Computed values

With r2SCAN, we obtain for LaNi3Cu2(30-31) [P6/mmm, No. 191] (nonmagnetic calculation) a surface energy of 1.72 J/m².